1. RaGa2Br6 (space group R3): HSE06+D3(BJ) mean atomic volume 35.3 A^3/atom